First-principles data

When a Cl atom (bonded to 3 Ru of the surface; one of 2 alike) of reacted PCl3 (split into ClP (on O and Ru) and 2 × Cl (on Ru)) on Ru(0001) with a quarter monolayer of atomic oxygen adsorbed at hcp hollows in a (2×2) arrangement (adsorption density 0.99 nm⁻²) is calculated with r2SCAN+rVV10 (remark: other products may be lower), the shortest bond length Cl-Ru (to the surface) is 2.45 Å, the longest bond length Cl-Ru (to the surface) is 2.51 Å and the height above the adsorbate-free surface's top heavy atom is 0.8 Å.